Calculated properties

Formula, Case, Functional, Remark, Si-I separation at the saddle point (bond formed in the reaction) [Å], "Si···Si separation in the transition state, a bond that is broken [Å]", Minimum possible magnitude of the TS imaginary frequency [cm⁻¹]
"Si(111), with one H on each top Si atom", "etch step (*Si)2SiI2 + I(g) → (*Si)SiI3 + *Si• (I• breaking the Si-Si back bond; once the site has reacted with 1 HI), 1.15 nm² cell", r²SCAN+rVV10, its electronic state is in doubt, 2.96, 2.49, 38